Relaxed structures from a DFT study of Mg on Hf's site next to Y on Hf's site in HfO2 (P21/c)

They can include metastable forms and reference structures, such as a clean host or a free molecule. Learned potentials proposed many of the starting structures, and made any amorphous part.

A periodic cell (Hf46MgO96Y, net moment 1 μB), relaxed in r2SCAN:
144
Lattice="-4.2421 10.3633 -5.2226 4.2421 10.3633 5.2226 11.0983 -5.1817 -5.2226" pbc="T T T"
Hf 7.664 7.606 -9.019
O 6.294 6.46 -7.957
O 6.592 3.856 -7.784
O 6.706 9.09 -7.722
O 8.472 1.72 -7.022
O 3.421 6.872 -7.028
Hf 5.087 2.8 -6.747
Hf 5.152 7.933 -6.73
Hf -0.008 8.005 -6.744
Mg 7.159 5.151 -6.391
Hf 7.301 0.213 -6.32
Hf 2.202 5.398 -6.307
O 8.414 6.99 -6.251
Hf 2.197 10.559 -6.319
Hf 7.313 10.593 -6.321
O 8.985 4.355 -6.116
O 9.025 -0.87 -6.035
O 3.9 4.299 -6.021
O -1.191 9.515 -6.019
O 3.922 9.461 -6.037
O 9.059 9.498 -6.022
O 10.856 -3.835 -5.359
O 5.716 1.29 -5.353
O 10.829 1.333 -5.332
O 0.628 6.521 -5.339
O 0.625 11.694 -5.328
O 5.735 11.697 -5.34
O 10.856 11.719 -5.326
O 5.789 6.499 -5.246
O 6.188 3.798 -5.097
O 1.117 9.026 -5.114
O 6.228 9.055 -5.127
O 8.391 6.753 -4.909
O 8.022 0.844 -4.406
O 2.936 6.053 -4.408
O 2.93 11.223 -4.414
O 8.053 11.245 -4.431
O -2.207 11.239 -4.33
Y 9.793 4.99 -4.155
Hf 4.634 10.156 -4.155
Hf 9.741 -0.198 -4.133
Hf 4.669 4.961 -4.148
Hf -0.464 10.161 -4.122
Hf 9.767 10.169 -4.125
Hf 9.788 15.312 -4.114
Hf 6.848 2.364 -3.695
Hf 11.978 2.385 -3.702
Hf 1.753 7.562 -3.701
Hf 6.747 7.629 -3.685
Hf 12.036 7.554 -3.687
Hf 1.771 12.733 -3.707
Hf 6.859 12.738 -3.703
Hf 11.975 12.757 -3.686
O 8.632 -1.748 -3.412
O 8.515 3.439 -3.371
O 3.476 3.46 -3.399
O -1.62 8.622 -3.448
O 3.491 8.632 -3.412
O 8.533 8.699 -3.392
O 3.466 13.846 -3.411
O 8.541 13.844 -3.417
O -1.678 13.736 -3.297
O 5.278 1.237 -2.719
O 10.411 1.241 -2.721
O 0.2 6.446 -2.727
O 5.278 6.445 -2.68
O 10.501 6.506 -2.67
O 5.288 11.606 -2.725
O 10.403 11.601 -2.724
O 0.172 11.651 -2.715
O 5.321 16.806 -2.718
O 5.81 -1.269 -2.509
O 0.696 3.937 -2.498
O 5.778 3.924 -2.483
O 0.682 9.135 -2.524
O 5.798 9.088 -2.507
O 10.891 9.103 -2.503
O 0.704 14.313 -2.491
O 5.784 14.284 -2.491
O 10.949 3.874 -2.448
O 7.734 6.686 -2.075
O 2.496 1.723 -1.782
O 7.602 1.689 -1.786
O 12.748 1.706 -1.807
O 2.492 6.914 -1.779
O 12.787 6.882 -1.805
O 2.507 12.095 -1.812
O 7.614 12.054 -1.818
O 2.525 17.271 -1.816
Hf -0.887 2.817 -1.543
Hf 4.212 2.802 -1.513
Hf 9.313 2.809 -1.533
Hf 4.202 7.975 -1.5
Hf 9.36 7.952 -1.546
Hf -0.94 8.054 -1.515
Hf -0.735 13.236 -1.461
Hf 4.223 13.176 -1.518
Hf 1.325 0.208 -1.08
Hf 1.303 5.423 -1.091
Hf 6.437 5.382 -1.093
Hf 11.57 5.389 -1.085
Hf 1.354 10.568 -1.093
Hf 6.441 10.58 -1.083
Hf 1.357 15.803 -1.067
O 3.007 4.281 -0.757
O 8.126 4.273 -0.767
O 13.29 4.305 -0.797
O 8.113 9.401 -0.799
O 3.085 9.52 -0.82
O 3.053 14.686 -0.806
O 4.849 6.488 -0.091
O 9.983 6.499 -0.109
O 4.879 11.696 -0.113
O -0.091 11.781 -0.137
O 5.342 3.849 0.129
O 0.227 3.854 0.094
O 10.457 3.856 0.125
O 0.323 8.997 0.063
O 5.368 9.007 0.109
O 10.473 9.002 0.102
O 5.362 14.209 0.118
O 0.278 14.262 0.131
O 0.262 19.407 0.102
O 7.225 6.126 0.731
O 2.041 6.017 0.832
O 12.315 6.052 0.807
O 2.104 11.214 0.83
O 7.191 11.23 0.795
O 2.079 16.424 0.811
Hf 3.749 4.943 1.108
Hf 8.909 4.967 1.088
Hf 3.805 10.145 1.096
Hf 8.907 10.126 1.076
Hf 3.806 15.349 1.091
Hf 11.141 7.546 1.526
Hf 6.002 7.554 1.522
Hf 6.013 12.739 1.526
O 2.633 8.617 1.787
O 7.714 8.659 1.827
O 2.632 13.838 1.801
O 4.441 6.432 2.503
O 4.451 11.62 2.494
O 4.935 9.11 2.728
Hf 3.354 7.99 3.696

A periodic cell (Hf46MgO96Y, charge -1), relaxed in r2SCAN:
144
Lattice="-4.2421 10.3633 -5.2226 4.2421 10.3633 5.2226 11.0983 -5.1817 -5.2226" pbc="T T T"
Y 7.676 7.591 -8.936
O 6.098 6.408 -7.895
O 6.629 3.855 -7.766
O 6.596 9.176 -7.674
O 8.481 1.699 -7.036
O 3.351 6.92 -7.009
Hf 5.094 2.827 -6.746
Hf 5.125 7.926 -6.724
Hf -0.003 7.994 -6.746
Hf 7.287 0.216 -6.316
Mg 7.21 5.19 -6.344
Hf 2.192 5.405 -6.307
O 8.443 6.864 -6.301
Hf 2.209 10.581 -6.317
Hf 7.292 10.608 -6.309
O 8.973 -0.886 -6.023
O 3.894 4.316 -6.022
O 9.029 4.264 -5.991
O -1.18 9.48 -6.039
O 3.912 9.488 -6.027
O 9.04 9.534 -6.013
O 10.802 -3.888 -5.398
O 5.715 1.319 -5.34
O 10.853 1.368 -5.333
O 0.616 6.514 -5.335
O 10.953 6.52 -5.331
O 0.628 11.697 -5.33
O 5.722 11.72 -5.343
O 10.853 11.709 -5.325
O 5.726 6.536 -5.225
O 6.185 3.827 -5.095
O 1.135 9.022 -5.112
O 6.227 9.07 -5.105
O 8.341 6.479 -4.862
O 8.044 0.915 -4.427
O 2.921 6.048 -4.402
O -2.171 11.133 -4.385
O 2.936 11.249 -4.42
O 8.044 11.265 -4.418
Hf 9.815 4.941 -4.218
Hf 9.733 -0.2 -4.128
Hf 4.665 4.983 -4.143
Hf -0.457 10.14 -4.132
Hf 4.636 10.152 -4.147
Hf 9.748 10.166 -4.119
Hf 9.781 15.338 -4.099
Hf 6.846 2.396 -3.71
Hf 11.996 2.371 -3.696
Hf 12.009 7.539 -3.687
Hf 1.754 7.554 -3.691
Hf 6.81 7.61 -3.726
Hf 1.752 12.743 -3.689
Hf 6.862 12.747 -3.696
Hf 11.968 12.753 -3.687
O 8.588 -1.727 -3.421
O 3.471 3.468 -3.396
O 8.515 3.608 -3.391
O -1.612 8.6 -3.433
O 3.479 8.642 -3.408
O 8.538 8.72 -3.382
O 3.468 13.845 -3.405
O 8.546 13.851 -3.405
O -1.558 13.789 -3.261
O 10.417 6.433 -2.762
O 5.298 1.264 -2.727
O 10.396 1.3 -2.739
O 0.203 6.422 -2.723
O 5.291 6.45 -2.685
O 0.182 11.626 -2.701
O 5.295 11.611 -2.727
O 10.398 11.6 -2.715
O 5.301 16.804 -2.734
O 5.794 -1.247 -2.504
O 0.688 3.917 -2.501
O 5.775 3.934 -2.479
O 10.901 3.925 -2.517
O 0.686 9.105 -2.487
O 5.802 9.086 -2.506
O 10.889 9.086 -2.496
O 5.784 14.291 -2.496
O 0.746 14.294 -2.449
O 7.707 6.731 -2.024
O 2.501 1.715 -1.789
O 7.624 1.725 -1.826
O 12.724 1.731 -1.806
O 2.501 6.903 -1.779
O 12.72 6.898 -1.804
O 2.52 12.08 -1.81
O 7.615 12.068 -1.808
O 2.522 17.254 -1.817
Hf 9.332 7.972 -1.559
Hf -0.899 2.813 -1.52
Hf 4.208 2.807 -1.511
Hf 9.323 2.836 -1.536
Hf -0.925 8.005 -1.522
Hf 4.215 7.975 -1.509
Hf 4.229 13.176 -1.518
Hf -0.815 13.219 -1.423
Hf 1.329 0.206 -1.063
Hf 1.303 5.396 -1.081
Hf 6.43 5.397 -1.092
Hf 11.551 5.392 -1.092
Hf 1.359 10.576 -1.099
Hf 6.444 10.579 -1.09
Hf 1.348 15.788 -1.067
O 8.118 4.278 -0.766
O 13.25 4.295 -0.802
O 8.117 9.417 -0.784
O 3.068 9.499 -0.807
O 3.051 14.67 -0.794
O 3.008 4.273 -0.747
O 4.863 6.506 -0.095
O 9.97 6.511 -0.137
O 4.878 11.692 -0.12
O 0.166 3.92 0.052
O 5.346 3.853 0.136
O 10.455 3.857 0.104
O 5.367 9.019 0.114
O 10.459 9.023 0.11
O 0.28 9.053 0.13
O 0.247 14.221 0.14
O 5.36 14.205 0.115
O 0.24 19.39 0.103
O 7.215 6.115 0.747
O 2.049 6.016 0.839
O 12.274 6.043 0.808
O 2.108 11.232 0.817
O 7.186 11.231 0.8
O 2.07 16.406 0.816
Hf 3.769 4.936 1.136
Hf 8.897 4.969 1.083
Hf 3.808 10.147 1.098
Hf 8.899 10.135 1.088
Hf 3.792 15.329 1.096
Hf 5.998 7.557 1.528
Hf 11.125 7.555 1.517
Hf 6.009 12.737 1.528
O 2.626 8.632 1.797
O 7.713 8.651 1.82
O 2.611 13.827 1.813
O 4.433 6.431 2.511
O 4.444 11.621 2.486
O 4.929 9.102 2.732
Hf 3.347 7.999 3.71

A periodic cell (Hf46MgO96Y, charge -3), relaxed in r2SCAN:
144
Lattice="-4.2421 10.3633 -5.2226 4.2421 10.3633 5.2226 11.0983 -5.1817 -5.2226" pbc="T T T"
Hf 7.734 7.518 -8.885
O 6.057 6.566 -8.063
O 6.557 4.032 -7.709
O 6.659 9.138 -7.722
O 3.346 6.925 -7.008
O 8.447 6.924 -7.032
O 8.522 1.699 -6.921
Hf 5.128 2.856 -6.748
Hf 5.135 7.934 -6.743
Hf -0.028 7.99 -6.742
Hf 7.304 0.235 -6.307
Hf 2.192 5.405 -6.301
Hf 2.214 10.574 -6.304
Hf 7.304 10.581 -6.31
Mg 7.363 5.338 -6.24
O 9.027 -0.884 -6.022
O 3.892 4.326 -6.038
O 9.089 4.305 -6.013
O -1.189 9.505 -6.043
O 3.931 9.498 -6.037
O 9.022 9.509 -6.036
O 10.859 -3.834 -5.365
O 10.796 11.667 -5.393
O 5.728 1.322 -5.314
O 10.865 1.332 -5.314
O 0.613 6.521 -5.334
O 5.692 6.527 -5.309
O 10.864 6.512 -5.33
O 0.643 11.715 -5.337
O 5.729 11.697 -5.336
O 6.189 3.8 -5.079
O 1.125 9.025 -5.113
O 6.248 9.031 -5.116
O 8.026 0.841 -4.374
O 2.919 6.034 -4.4
O -2.174 11.214 -4.422
O 2.927 11.203 -4.39
O 8.036 11.223 -4.401
O 8.056 6.047 -4.338
Hf 4.698 4.984 -4.171
Hf 9.725 4.962 -4.169
Hf 9.763 -0.227 -4.123
Hf 4.665 10.13 -4.143
Hf -0.436 10.152 -4.128
Hf 9.783 10.16 -4.127
Hf 9.766 15.361 -4.11
Hf 6.858 2.375 -3.706
Hf 11.981 2.377 -3.698
Hf 1.755 7.55 -3.685
Hf 6.886 7.523 -3.734
Hf 11.982 7.55 -3.7
Hf 1.755 12.74 -3.693
Hf 6.88 12.739 -3.695
Y 11.972 12.804 -3.692
O 3.495 13.796 -3.451
O 8.559 -1.7 -3.414
O 8.592 3.429 -3.419
O 3.494 3.457 -3.427
O -1.478 8.636 -3.401
O 3.501 8.613 -3.433
O 8.605 8.644 -3.425
O -1.63 13.822 -3.432
O 8.565 13.828 -3.438
O 5.296 1.256 -2.717
O 10.4 1.266 -2.721
O 0.217 6.406 -2.719
O 5.308 6.437 -2.712
O 10.418 6.447 -2.72
O 0.19 11.615 -2.719
O 5.294 11.616 -2.732
O 10.333 11.573 -2.656
O 5.287 16.804 -2.722
O 5.782 -1.248 -2.495
O 0.693 3.908 -2.486
O 5.8 3.934 -2.486
O 10.895 3.926 -2.502
O 0.772 9.115 -2.481
O 5.797 9.12 -2.504
O 10.933 9.096 -2.498
O 0.679 14.276 -2.502
O 5.785 14.3 -2.504
O 2.509 1.74 -1.798
O 7.598 1.744 -1.768
O 12.709 1.738 -1.797
O 2.511 6.909 -1.783
O 7.594 6.943 -1.768
O 12.731 6.9 -1.797
O 2.505 12.091 -1.799
O 7.589 12.121 -1.785
O 2.485 17.281 -1.788
Hf -0.888 2.811 -1.516
Hf 4.228 2.819 -1.529
Hf 9.332 2.809 -1.526
Hf -0.893 8.017 -1.497
Hf 4.238 7.99 -1.531
Hf 9.336 7.994 -1.533
Hf -0.967 13.133 -1.528
Hf 4.233 13.162 -1.532
Hf 1.316 0.219 -1.096
Hf 1.32 5.395 -1.077
Hf 6.439 5.409 -1.091
Hf 11.536 5.401 -1.095
Hf 1.33 10.576 -1.08
Hf 6.45 10.591 -1.101
Hf 1.313 15.745 -1.076
O 3.068 14.669 -0.856
O 3.056 4.325 -0.811
O 8.165 4.339 -0.826
O 13.219 4.305 -0.819
O 3.079 9.514 -0.82
O 8.169 9.517 -0.819
O 4.869 6.521 -0.112
O 9.95 6.517 -0.114
O 4.875 11.697 -0.118
O 0.183 19.481 0.019
O 10.455 3.843 0.111
O 0.245 3.853 0.121
O 5.365 3.854 0.116
O 0.305 9.026 0.124
O 5.376 9.023 0.104
O 10.461 9.018 0.113
O 0.235 14.197 0.118
O 5.363 14.201 0.108
O 2.073 6.048 0.822
O 7.166 6.027 0.83
O 12.247 6.046 0.811
O 2.081 11.224 0.818
O 7.171 11.215 0.823
O 2.072 16.301 0.785
Hf 3.789 4.958 1.1
Hf 8.901 4.968 1.087
Hf 3.801 10.144 1.08
Hf 8.906 10.152 1.086
Hf 3.776 15.322 1.079
Hf 5.998 7.553 1.524
Hf 11.114 7.564 1.531
Hf 6.018 12.748 1.526
O 2.622 8.635 1.792
O 7.731 8.623 1.789
O 2.635 13.782 1.79
O 4.433 6.437 2.485
O 4.446 11.61 2.488
O 4.937 9.102 2.697
Hf 3.34 8.004 3.702
